Simulation summary

Crystal & Space group & Case & Functional & Remark & Result & experiment \\
\hline
Pr3TmO6 & R-3 & - & DFT-r2SCAN & - & average volume per atom 16.8 Å³/atom & - \\
CaGd4O7 & P-1 & interstitial F & DFT-r2SCAN & - & partial atomic volume of a single added F atom 0.8 Å^3; net cell magnetic moment change ΔM for one added F atom -0.88 Bohr magnetons & - \\
Ho5Tl3(2 1 3) surface & I4/mcm & - & DFT-r2SCAN & perhaps lowered by a distortion & surface energy 1.11 J/m^2 & - \\
Ta2CoSi2 & C2/m & - & DFT (LDA) & - & mean E_vac for a set of vacancies 1.54 eV & - \\
MgP2 & C2/c & - & DFT-r2SCAN & - & total magnetic moment per atom 0.00 μ_B/atom & - \\
VFe3Al2(0001) surface & P-3m1 & - & DFT-r2SCAN & - & surface energy 2.17 J/m^2 & - \\
In7Ga8Al16MoO48 & C2 & - & DFT-r2SCAN & the magnetic order is undecided & site magnetic moment (max.) 1.80 Bohr magnetons; saturation magnetization 0.04 T; ferromagnetic stabilization energy relative to the lowest competing magnetic order 0.0 meV per magnetic atom & - \\
CdFeCl4 & P-42c & - & a search for hops corrected by DFT (r2SCAN+U+rVV10 and a learned potential, which alone relaxed some or all structures) & - & 3D Cl vacancy migration barrier 0.673 eV & - \\
ScU4N5 & R-3m & - & DFT-r2SCAN & - & total magnetic moment per atom 0.00 μ_B/atom & - \\
Mo2SeS3(11-20) surface & P3m1 & - & the study of adsorption in HSE06+D4 (starting from r2SCAN+rVV10's structures) & - & adsorption energy of hydrogen from HSE06 with the D4 dispersion correction -0.87 eV & - \\
CaPtZn & Pnma & - & DFT-r2SCAN & - & total magnetic moment per atom 0.00 μ_B/atom & - \\
Sr2Ag2Al & Fdd2 & neutral Sr vacancy, Sr-rich & DFT-r2SCAN & - & E_f 1.61 eV & - \\
Zr2Al4C5 & R-3m & C_i & DFT-r2SCAN & with the framework broken & Eb of one added C atom -1.76 eV & - \\
Na2Cu2ThSe4 & C2/m & - & DFT-r2SCAN & - & total magnetic moment per atom 0.00 μ_B/atom & - \\
RbHgSbSe3(1 1 0) surface & P2_1/c & - & r2SCAN+rVV10 & - & surface energy 0.35 J/m^2 & - \\
CsGdZnTe3 & Cmcm & - & DFT-r2SCAN & - & theoretical density 5.46 g/cm^3; cohesive energy of the solid 3.47 eV/atom & density = 5.679 g/cm³ (orthorhombic, 153 K, calculated from X-ray cell) \\
Sr3Ga2Si2 & Immm & - & DFT-r2SCAN & - & mean E_vac for a set of vacancies 1.61 eV & - \\
rock salt YAs(1 0 0) surface & Fm-3m & - & DFT-r2SCAN & - & E_vac − EF 3.93 eV & - \\
RbAsF6 & R-3 & - & DFT-HSE06 & - & theoretical band gap 8.33 eV & - \\
Sc3Zr2In3 & Immm & - & DFT-r2SCAN & - & theoretical density 6.09 g/cm^3; energy above the lowest-energy combination of other phases 21 meV atom⁻¹; cohesive energy of the solid 4.26 eV/atom; DOS at EF 0.65 per eV per atom & - \\
Ca3SbBO3 & P6_3/mmc & - & DFT-r2SCAN & - & εs 12.5 & - \\
Gd5Ru2O12 & C2/m & - & DFT-r2SCAN & - & site magnetic moment (max.) 6.87 Bohr magnetons; saturation magnetization 0.00 T; ferromagnetic stabilization energy relative to the lowest competing magnetic order -11 meV per magnetic atom & - \\
SnW2O8 & P2/c & - & DFT-HSE06 & - & average volume per atom 12.3 Å³/atom & - \\
Mg2CdS3 & Fdd2 & - & DFT-r2SCAN & - & formation energy -1.37 eV/atom & - \\